hexagonal vanadium aluminum carbide (space group P63/mmc), migration of the germanium interstitial
functional: r2SCAN
local magnetic moment on Ge in the transition state: 0 μ_B
transition-state relaxation volume: 15.9 Å^3
minimum Ge-Al distance at the transition state: 2.28 Å
minimum Ge-V distance at the transition state: 2.49 Å